DFT results

capacitor stack at 0 V (film: wurtzite Ga0.67Sc0.33N (0001), both electrodes: N-terminated MoN (0001)), abrupt-interface single-domain slab with 8 cation planes, minority cations forming ordered zigzag chains, film lattice imposed in plane on NiAs-type MoN; r2SCAN+rVV10 (remark: not checked against measurements); lowest eigenvalue of the in-plane strain tensor of the electrode matched to the film (tension positive) 0.3 %; electrode ε1 (higher principal value, matched to film, tensile +) 0.4 %